DFT results

formula, symmetry, functional, result
Cl₆InRbTl, "P312, no. 149", r²SCAN+rVV10, avg. Bader charge (Rb) 0.89 e; avg. Bader charge (Tl) 1.05 e; avg. Bader charge (In) 1.76 e; avg. Bader charge (Cl) -0.62 e
Ba₂CuGa₃Pt₄, "P-4m2, no. 115", r2SCAN, ρλ figure of merit along the worst transport axis 36.2 ×10⁻¹⁶ Ω m²